{"compound": "Mo(110) on CaTiO3(100) (orthorhombic perovskite structure)", "method": "r2SCAN+rVV10", "remark": "this method failed a lab check: a work of adhesion's change between two substrates", "interfacial work of separation [J m-2]": 2.03, "work of adhesion (capped at twice the metal surface energy) [J m-2]": 2.03, "equilibrium contact angle [degrees]": 113}
{"compound": "CuSe2 (010)/RbIO3 (11-20)", "method": "r2SCAN+rVV10", "remark": "this method failed a lab check: work of separation", "interfacial work of separation [J m-2]": 0.315}
{"compound": "Ba3P4 (010)/Cu2ZnSiS4 (010)", "method": "r2SCAN+rVV10", "interfacial work of separation [J m-2]": 0.665, "shortest distance across the interface [Å]": 2.21, "interfacial dipole shift [eV]": -1.14}
{"compound": "cubic C (100)/ZnAl2S4 (100) interface", "method": "r2SCAN+rVV10 with HSE06 band edges", "valence-band offset (C minus ZnAl2S4) [eV]": 0.801, "conduction-band offset (C minus ZnAl2S4) [eV]": 2.69}
{"compound": "PtTeSe/HfSe2 bilayer", "method": "r2SCAN+rVV10 with HSE06 band edges", "conduction-band offset (PtTeSe minus HfSe2) [eV]": 0.222}
{"compound": "Sb (0001) contact to Sb2S3 (100)", "method": "r2SCAN+rVV10 with HSE06 band edges", "remark": "this method failed a lab check: a barrier's change between two metals on one substrate", "n-type barrier height [eV]": 0.568, "p-type barrier height [eV]": 1.22}
{"compound": "ZrRu (110)/TaC (100)", "method": "r2SCAN+rVV10", "interfacial work of separation [J m-2]": 3.43, "shortest distance across the interface [Å]": 2.21, "ΔΦ (ZrRu relative to TaC) [eV]": 0.639}
{"compound": "ZnO/Mg0.1875Cd0.0625Zn0.75O heterojunction grown on ZnO(10−10)", "method": "HSE06 + spin-orbit coupling", "remark": "this method failed a lab check: barrier for holes", "valence-band offset (ZnO minus Mg0.1875Cd0.0625Zn0.75O) [eV]": 0.155}
{"compound": "BiOBr (001)/GaAs (110), lattice match 2", "method": "r2SCAN+rVV10", "interfacial work of separation [J m-2]": 0.242, "shortest distance across the interface [Å]": 3.38, "interfacial dipole shift [eV]": -0.145}
{"compound": "F-43m BAs(110) on R-3m YOF(0001)", "method": "r2SCAN+rVV10", "interfacial work of separation [J m-2]": 0.512, "shortest distance across the interface [Å]": 1.46, "interfacial dipole shift [eV]": 1.61}
{"compound": "cubic LaAlO3 (100)/cubic ZnS (100), lattice match 2", "method": "r2SCAN+rVV10", "interfacial work of separation [J m-2]": 1.30, "shortest distance across the interface [Å]": 1.90, "interfacial dipole shift [eV]": -1.36}
{"compound": "hexagonal MoTe2 (0001)/WS2 (0001) interface, lattice match 2", "method": "r2SCAN+rVV10 with HSE06 band edges", "valence-band offset (MoTe2 minus WS2) [eV]": 0.212, "conduction-band offset (MoTe2 minus WS2) [eV]": -0.0834}
{"compound": "Cs2SnCl6 (110)/GaSb (110)", "method": "r2SCAN+rVV10", "interfacial work of separation [J m-2]": 0.375, "shortest distance across the interface [Å]": 2.25, "interfacial dipole shift [eV]": -0.0771}
{"compound": "Ag (110)/IrP3 (110), lattice match 2", "method": "r2SCAN+rVV10", "shortest distance across the interface [Å]": 2.56, "interfacial dipole shift [eV]": -0.156}
{"compound": "trigonal SiO2 (10-11)/Li2PdO2 (001), lattice match 2", "method": "r2SCAN+rVV10", "interfacial work of separation [J m-2]": 1.34, "shortest distance across the interface [Å]": 1.62, "interfacial dipole shift [eV]": 1.99}
{"compound": "ZrB12 (111)/Cu (111), lattice match 2", "method": "r2SCAN+rVV10", "interfacial work of separation [J m-2]": 4.10, "shortest distance across the interface [Å]": 2.13, "ΔΦ (ZrB12 relative to Cu) [eV]": 0.497}
{"compound": "In (101) on top of NaCl (110) (rock salt structure)", "method": "r2SCAN+rVV10", "remark": "this method failed a lab check: a work of adhesion's change between two substrates", "interfacial work of separation [J m-2]": 0.330, "work of adhesion (capped at twice the metal surface energy) [J m-2]": 0.329, "equilibrium contact angle [degrees]": 111}
{"compound": "In2Se3-tet/GaTe bilayer", "method": "HSE06 with r2SCAN's spin-orbit shift", "calculated energy gap of GaTe [eV]": 2.11, "calculated energy gap of In2Se3-tet [eV]": 1.50}
{"compound": "Ir (111) on top of GaPO4 (01−12) (berlinite structure)", "method": "r2SCAN+rVV10 with HSE06 band edges", "n-type barrier height [eV]": 2.70}
{"compound": "VRh3 (100) contact to SrV2O6 (001)", "method": "r2SCAN+rVV10 with HSE06 band edges", "remark": "this method failed a lab check: a barrier's change between two metals on one substrate", "n-type barrier height [eV]": 0.580, "p-type barrier height [eV]": 3.63}
{"compound": "Fddd TiSi2(001) on P-6m2 InSe(0001)", "method": "r2SCAN+rVV10 with HSE06 band edges", "remark": "this method failed a lab check: a barrier's change between two metals on one substrate", "n-type barrier height [eV]": -0.144, "p-type barrier height [eV]": 1.24}
{"compound": "Fm-3m Ag(110) on Cc BiScO3(010)", "method": "r2SCAN+rVV10 with HSE06 band edges", "remark": "this method failed a lab check: a barrier's change between two metals on one substrate", "n-type barrier height [eV]": 0.723, "p-type barrier height [eV]": 2.86}
{"compound": "InAsSb (Sb fraction 0.625)/In0.375Al0.5625Ga0.0625As0.25Sb0.75 heterojunction grown on InAs0.375Sb0.625(001)", "method": "HSE06 + spin-orbit coupling", "remark": "a layer has next to no gap", "conduction-band offset (In0.375Al0.5625Ga0.0625As0.25Sb0.75 minus InAs0.375Sb0.625) [eV]": 0.694, "valence-band offset (InAs0.375Sb0.625 minus In0.375Al0.5625Ga0.0625As0.25Sb0.75) [eV]": 0.0592, "calculated energy gap of InAs0.375Sb0.625 [eV]": -0.0267, "calculated energy gap of In0.375Al0.5625Ga0.0625As0.25Sb0.75 [eV]": 0.726}
{"compound": "Sn (100)/Ag3Sn (100), lattice match 3", "method": "r2SCAN+rVV10", "interfacial work of separation [J m-2]": 1.11, "shortest distance across the interface [Å]": 2.85, "ΔΦ (Sn relative to Ag3Sn) [eV]": -0.517}